First-principles data

ordered PtGe$_{0.5}$Si$_{0.5}$ (P2$_{1}$/m); DFT-PBE; mean distance from Pt to its 10 nearest neighbours: 2.742 Å
NiPt$_{3}$GeSi$_{3}$ (Pm); DFT-PBE; mean distance from Pt to its 10 nearest neighbours: 2.683 Å; mean distance from Ni to its 10 nearest neighbours: 2.632 Å